Calculations on α-trizinc diphosphide (P4_2/nmc, No. 137) with r2SCANh yield a calculated maximum gap around the Fermi energy of 1.233 eV and a calculated HOMO-LUMO gap of 1.233 eV. When it is measured, the band gap is 1.5 eV (300 K, direct).
With r2SCAN, we obtain for the (10-10) surface of Ni3In (P63/mmc) (13.7 Å film) a DOS within ~0.2 eV of E_F of 0.859 states/eV per atom, a degree of spin polarisation around E_F of -42.57 % and a maximum spin magnetic moment on a single atom of 0.611 μB.